Simulation summary

| Crystal | Case | Theory | Remark | Result |
|---|---|---|---|---|
| polar o-phase (Pca21) Hf0.5Zr0.5O2 (010) film with 7 layers of metal ions and vacuum on both sides | P ∥ c, alternating Hf/Zr planes, unpassivated | PBEsol in Quantum ESPRESSO on r2SCAN+rVV10 geometries | not checked against measurements | E_surf (mean of both faces) 1.88 J m-2 |
| vacuum-separated HfO2 (101) slab containing 3 cation planes and constructed from the tetragonal structure (space group P42/nmc) | clean slab, indexed to a 3.6 × 3.6 × 5.2 Å bulk cell | one-shot HSE06 on r2SCAN+rVV10 orbitals and geometries | not checked against measurements; it may have no barrier to the lower form; only metastable | E_surf (mean of both faces) 1.19 J m-2; ΔE vs. bulk monoclinic (P21/c) 710.1 meV per cation |